DFT results

| compound | symmetry | case | functional | result |
|---|---|---|---|---|
| IrPPt | No. 216 | - | r2SCAN | spectral width of the hyperbolic region 0.00 eV; CIELAB chroma C*ab 4; perceptual lightness L* 79; CIE a* -3; b* 2; smallest eigenvalue of the plasma frequency tensor 4.85 eV |
| Cs2O3Sn2 | No. 59 | - | r2SCAN+rVV10 | hole effective mass in the heaviest direction 0.40 mₑ; VB1–VB2 splitting at the VBM 0.75 eV; minimum CB to CB+1 separation ΔE_min around the CBM 0.00 eV; closest approach in energy of the top valence band to the next lower band around the VBM 0.64 eV; splitting between the spin-up and spin-down conduction band minima 0.00 eV; splitting between the spin-up and spin-down valence band maxima 0.00 eV |
| CaI4PbSb2 | No. 156 | - | HSE06 | computed band gap 0.99 eV |
| BrPbSeTl | No. 123 | - | optB86b-vdW | formation energy from the elements -0.59 eV atom⁻¹ |
| molybdenum trifluoride | No. 167 | - | HSE06 | computed band gap 4.07 eV |
| In3NbS2 | No. 164 | - | optB86b-vdW | volumetric mass density 6.12 g/cm3; D(EF) 0.474 per eV per atom |
| AgH3La | No. 221 | - | BEEF-vdW | volume per atom 12.6 A^3/atom |
| BeClI | No. 65 | carriers: holes | a thermal average over PBEsol's bands (fitted to HSE06's, with spin-orbit coupling) | conductivity effective mass of holes from the HSE06 band structure 1.455 mₑ |
| cesium hafnium iodide | No. 225 | - | r2SCAN+rVV10, averaged at 300 K | avg. mh* 1.11 mₑ |
| B2O6ZnZr | No. 148 | - | r2SCAN | average effective mass of the heavier carrier 4.98 mₑ; electron–hole mass asymmetry (larger mean mass divided by smaller) 3.58 |
| C2I8Y5 | No. 12 | - | r2SCAN+rVV10 | spin polarization of the current (negative for minority spin) 0.0 %; root-mean-square band velocity at EF 3.29 10⁵ m/s; smallest unscreened plasma frequency for any polarisation direction 0.14 eV; resistivity–mean free path product 91.4 10⁻¹⁶ Ω m²; ρ0λ along the optimal transport axis 32.0 10⁻¹⁶ Ω m²; maximum plasma energy ħω_p 2.46 eV |
| Mg2PtGa | F-43m | - | r2SCAN | volumetric mass density 8.11 g/cm3; cohesive energy (E_coh) 3.52 eV atom⁻¹; D(EF) 0.252 per eV per atom |